HISS run on near-interface O vacancy complexed with 2 H atoms for SiO₂ on the polar faces of GaN, 1.4 Å deep in a-SiO₂ on N-face GaN (0001̄), interface 2 (remark: one site in one model; a metastable level in HSE06; the passivant doesn't stay bonded at the defect; the defect moves or rebonds away from this site; includes a wider rearrangement of the stack; the same calculation in HSE06 missed its lab check) finished: transition level above valence band of GaN (+3/+2) = 1.34 eV